Computed values

We ran DFT (PBEsol) on BaNbP2O8 (P-3m1, trigonal) (under +3.38% shear between [0001] and [1-100]) (remark: doubtful: a missing or small moment may come from starting with too little spin, or none) and found that its computed bandgap is 0.0 eV.
We ran HSE06 hybrid DFT on cubic perovskite KNbO3 (at 12 GPa) and found that its computed bandgap is 3.0 eV.
We ran DFT (PBEsol) on MgNa2SnSe4 (I-4) (on the lattice of MgAg2SnSe4) and found that its computed bandgap is 2.0 eV.
When ordered In1.5Al0.5NSb (Pmm2, orthorhombic) is calculated with HSE06 hybrid DFT, the computed bandgap is 0.0 eV.
When Cu2GeO3 (Cm, monoclinic) is calculated with HSE06 hybrid DFT (remark: doubtful), the computed bandgap is 0.5 eV.
We ran HSE06 hybrid DFT on Pb5Sn3 (P4/mmm) and found that its computed bandgap is 0.0 eV.
When rhombohedral LaGaO3 (R-3c) is calculated with DFT (PBEsol), the computed bandgap is 3.7 eV. When LaGaO3 (orthorhombic perovskite, Pnma) is measured, the band gap is 4.4 eV.
When Ca6Cr2O (Fm-3m) is calculated with HSE06 hybrid DFT (remark: not the ground state), the computed bandgap is 0.0 eV.
When Na2H11PO8 (Pmn21, orthorhombic) is calculated with CAM-B3LYP, the computed bandgap is 10.3 eV.
When TbTlS2 (R-3m) is calculated with HSE06 hybrid DFT, the computed bandgap is 2.0 eV.
We ran HSE06 hybrid DFT on In3Ga4P4As3 (R3m, rhombohedral) (biaxially strained by -4.5% in the (0001) plane) and found that its computed bandgap is 0.9 eV.
When LaCuSe (P4/nmm) (on the lattice of LaAuSe) is calculated with HSE06 hybrid DFT, the computed bandgap is 0.0 eV.
When CoSe (I4/m, tetragonal) is calculated with DFT-LDA, the computed bandgap is 0.0 eV.
When In2AgP (Cmcm, orthorhombic) (lattice fixed to that of Na2AgP) is calculated with MS-PBEl, the computed bandgap is 0.0 eV.
When ordered PbHf0.5Ti0.5O3 (Fm-3m, cubic) is calculated with DFT (PBEsol), the computed bandgap is 2.4 eV.
We ran r²SCANh on SnBiSe3 (R-3) (+1.6% biaxial strain in the (0001) plane) and found that its computed bandgap is 0.7 eV.
We ran HSE06 hybrid DFT on Si3N (Cmmm, orthorhombic) and found that its computed bandgap is 0.0 eV.
When Nb2V3Mo (R-3m, rhombohedral) (lattice fixed to that of Nb2Cr3Mo) is calculated with HSE06 hybrid DFT, the computed bandgap is 0.0 eV.
When MnFe6Ge (P-6m2) is calculated with DFT (PBEsol) (remark: doubtful), the computed bandgap is 0.0 eV.
When Ta3Ni4 (I4/mmm, tetragonal) (biaxially strained by -0.8% in the (110) plane) is calculated with HSE06 hybrid DFT, the computed bandgap is 0.0 eV.
We ran HSE06 hybrid DFT on ordered WAl0.5In0.5S4 (C2/m, monoclinic) (C2/m ordering, 0% unlike pairs) and found that its computed bandgap is 0.7 eV.
When Hf2FePtSb2 (I-42d, tetragonal) (biaxially strained by +2.4% in the (001) plane) is calculated with r2SCAN meta-GGA, the computed bandgap is 1.1 eV.
When SrPb4Te2Se3 (Cm, monoclinic) is calculated with DFT (PBEsol), the computed bandgap is 0.9 eV.
We ran SCAN on PbHg2STe2 (Imm2, orthorhombic) (lattice fixed to that of PbCd2STe2) and found that its computed bandgap is 0.5 eV.